First-principles data

We ran rev-vdW-DF2//r2SCAN+rVV10 on the reaction Zn-O-H* + Ti(OMe)4 → Zn-O-Ti(OMe)3* + MeOH (next cycle's ligand exchange; following O-H* + ZnMe2 → O-ZnMe* + CH4 and then O-ZnMe* + H2O → O-Zn(OH)* + CH4; the grafted Zn is bonded to one O and one OH of the surface) on α-cristobalite SiO₂(101) with a single-silanol density of 4.9 nm⁻² (1.63 nm² supercell) (remark: r2SCAN+rVV10 missed its lab check on barriers) and found that its transition-state energy above the adsorbed reactants is 0.75 eV, its energy of the transition state with respect to the infinitely separated reactants is -0.78 eV, its activation barrier for the reverse reaction, starting from the adsorbed products is 0.45 eV and its overall ΔE‡ including the desorption step (greatest rise from any state to any that follows it) is 1.07 eV.
When the reaction Si-H* + Ge(NMe2)4 → Si-Ge(NMe2)3* + HNMe2 (ligand exchange on a hydrogen-ended surface) on Si(100)-(2×1):H (one H per dimer atom) (1.18 nm² supercell) is calculated with rev-vdW-DF2//r2SCAN+rVV10 (remark: not checked against measurements), the transition-state energy above the adsorbed reactants is 0.81 eV, the energy of the transition state with respect to the infinitely separated reactants is 0.15 eV, the activation barrier for the reverse reaction, starting from the adsorbed products is 1.32 eV and the overall ΔE‡ including the desorption step (greatest rise from any state to any that follows it) is 0.81 eV.
When the etch step F2(g) → F (on the site's neighbour Si) + F (on the site's own Si), with the surface's Si-Si (the named bond) parted (the first reaction of F2 near the Si-Si back bond of (*GeH)(*Si)2SiH) on Si₀.₅Ge₀.₅(100)-2×1 with one H saturating the dangling bond of each dimer atom (near the site: one Si that starts bonded to Si at 2.35, Si at 2.36, Si at 2.40 and Ge at 2.41 Å, 1.22 nm² cell) is calculated with r2SCAN+rVV10 (remark: this method missed its lab check on barriers; another bond may react more easily; no saddle was found; one random arrangement of the alloy), the activation energy E_a referenced to the path's starting point is 0.00 eV.
We ran ωB97M-V//r2SCAN+rVV10 on the reaction Si2H6(g) + H* → Si2H5* + H2(g) (exchange with a surface group; the molecule's Si atom gives one of its own H atoms to the leaving group, and takes the surface's) at a surface Ge atom on Ge(110) surface covered with adsorbed hydrogen (1.36 nm² surface cell) (remark: not checked against measurements) and found that its transition-state energy relative to the adsorbed state is 2.20 eV, its TS energy vs. separated reactants is 1.91 eV, its E_a,rev (from adsorbed products) is 2.30 eV and its E_a,overall incl. desorption (largest energy increase from any state to a later one) is 2.20 eV.
When the etch step (*N)2(*NH)Si(SH) + HF(g) → (*N)2(*NH)SiF + H2S(g) (HF replacing SH) on β-Si₃N₄(0001) with 6.0 × 10¹⁴ NH₂/cm² and 6.0 × 10¹⁴ NH/cm² (1.50 nm² surface cell) is calculated with HSE06-D3(BJ)//r2SCAN+rVV10 with a CCSD(T) cluster correction (remark: r2SCAN+rVV10 missed its lab check on barriers), the intrinsic activation barrier (referenced to the adsorbed reactants) is 2.30 eV.
When the ligand transfer F* + Zn(C2H5)2 → C2H5* + ZnF(C2H5), which hands C2H5 to the added Zr atom (originally bonded to 6 F) on β-ZrF₄(100) + 1 ZrF₄ unit (1.54 nm² surface cell) is calculated with ωB97M-V//r2SCAN+rVV10 (remark: r2SCAN+rVV10 missed its lab check on barriers; a lower path may exist), the ΔE‡ relative to the adsorbed state is 0.16 eV, the E_TS relative to the separated reactants is -0.55 eV and the reverse activation barrier relative to the adsorbed products is 0.17 eV.
When the etch step (*NH)2(*O)SiF + H2O(g) → (*NH)2SiF(OH) + *OH (H2O breaking the Si-O back bond) on amorphous Si₂N₂O terminated with 1.7 NH₂, 3.4 OH and 3.4 NH groups per nm² (at the Si initially coordinated to one F (1.59 Å), one O (1.64 Å) and two N (1.69, 1.71 Å), cleavage of its 1.64 Å bond, 1.18 nm² surface cell) is calculated with HSE06-D3(BJ)//r2SCAN+rVV10 (remark: r2SCAN+rVV10 missed its lab check on barriers; a lower path may exist; its edge-sharing tetrahedra may be unusually reactive; one patch of a glass that a learned potential made; one site of one small amorphous model; the surface is metastable, as it has a lower form), the intrinsic activation barrier (referenced to the adsorbed reactants) is 2.05 eV, the E_TS (relative to separated reactants) is 1.51 eV and the backward barrier is 2.01 eV.
We ran ωB97M-V//r2SCAN+rVV10 on the reaction AsH2* → AsH* + H* (decomposition of an adsorbed fragment; the group's H moves to a surface As atom that is three or more bonds from its site) at two bonded surface atoms (In-AsH2 and As-H) on otherwise uncovered (110) surface of InAs (1.57 nm² surface cell) (remark: r2SCAN+rVV10 missed its lab check on barriers; a higher saddle may lie on the way; the surface rearranged as it relaxed) and found that its activation energy is 1.71 eV and its reverse activation barrier E_a(rev) is 0.63 eV.
We ran ωB97M-V//r2SCAN+rVV10 on the reaction AlCH3(g) + H* → AlH(CH3)* (insertion in a surface bond) at a surface Si atom on H-terminated 2×1 surface of 3C-SiC(001) (1.52 nm² surface cell) (remark: not checked against measurements) and found that its transition-state energy relative to the adsorbed state is 1.11 eV, its TS energy vs. separated reactants is 0.71 eV and its reverse activation barrier E_a(rev) is 2.23 eV.
We ran rev-vdW-DF2//r2SCAN+rVV10 on the reaction Fe(CO)5 → Fe(CO)4* + CO (neutral ligand's displacement) on hydroxylated monoclinic-phase HfO₂ (1̄11), OH site density 2.3 per nm² terminal plus 2.3 per nm² bridging (1.31 nm² surface cell) (remark: not checked against measurements) and found that its transition-state energy relative to the adsorbed state is 1.30 eV, its TS energy vs. separated reactants is 0.67 eV, its E_a,rev (from adsorbed products) is 0.42 eV and its E_a,overall incl. desorption (largest energy increase from any state to a later one) is 1.40 eV.